Within r2SCAN, the (111) surface of YRh3C (space group Pm-3m) is found to have an E_vac − E_F of 4.45 eV.
Within r²SCAN+rVV10, the (100) surface plane of NaCl-type lanthanum monobismuthide is found to have an E_vac − E_F of 3.83 eV.
Within r2SCAN, the (102) surface plane of B2 Nb1 Ni1 (space group Pnma) (without spin polarization) is found to have an E_vac − E_F of 3.71 eV.
The (111) surface of Nb12AlGe2Te (space group Fm-3) was studied in PBEsol, where its E_vac − E_F equals 3.75 eV.
Within r2SCAN, the (101) surface plane of Ca1 Pd2 Si2 (space group I4/mmm) is found to have an E_vac − E_F of 2.89 eV.
Within r2SCAN, the (111) surface of WNiB2 (space group Pmma) (no spin) is found to have an E_vac − E_F of 4.97 eV.
The (110) surface of Sn6As2P3S (space group Cmmm) was studied in r2SCAN, where its E_vac − E_F equals 4.53 eV.
Within PBEsol, the (110) surface of Sn9P8S (space group I4/mmm) (another cut) is found to have an E_vac − E_F of 4.28 eV.
Within r2SCAN, the (111) surface of Nb6GeSb (space group Pm-3) is found to have an E_vac − E_F of 3.75 eV.
The (0001) surface plane of Na1 P2 Sn2 (space group R-3m) was studied in r2SCAN, where its E_vac − E_F equals 2.05 eV.
The (100) surface plane of rock salt mercury polonide was studied in r²SCAN+rVV10, where its E_vac − E_F equals 4.79 eV.
The (201) surface of TaNiB2 (space group Pnma) (no spin) was studied in r2SCAN, where its E_vac − E_F equals 4.77 eV.